We ran LDA on La2Ni3Pd2Au2 (Fmm2) (remark: doubtful: it includes the strain energy of another functional's geometry) and found that its energy of mixing from La2Ni3Pd4 and La2Ni3Au4 in the Fmmm structure is -20.70 meV/atom.